| formula | symmetry | system | functional | remark | result |
|---|---|---|---|---|---|
| W₂NbS₃Se₃ | No. 8 | - | HSE06+D3(BJ) | - | density of states N(E) averaged over approximately E_F ± 0.2 eV 0.249 states/eV per atom |
| TiFeCoIn | F-43m | - | r²SCAN | - | B_0 187 GPa |
| Ca₂LaTaO₆ | No. 148 | - | r²SCAN | without LO-TO splitting | highest optical phonon frequency at Γ 764 cm⁻¹ |
| PtNiSi₂ | No. 99 | - | PBEsol+DMFT | - | calculated electronic band gap 0.00 eV |
| SbO₂At | No. 63 | - | r2SCAN+D3(BJ) | - | formation enthalpy -0.96 eV per atom |
| IrRhCdIn | No. 216 | - | PET-OMat-S (machine-learned potential) | - | modulus of rigidity (Hill average) 62.86 GPa; VRH-averaged elastic modulus E 166.1 GPa; elastic constant C11 207.9 GPa; elastic constant C12 128.7 GPa; elastic constant C44 85.62 GPa; Poisson's ratio (Hill) 0.322 |
| Sc₃Si₂ | No. 127 | - | HSE06 | - | density of states N(E) averaged over approximately E_F ± 0.2 eV 0.693 states/eV per atom |
| NiCu₂In₄ | No. 166 | +3% biaxial strain in the (0001) plane | PBEsol | - | calculated electronic band gap 0.00 eV |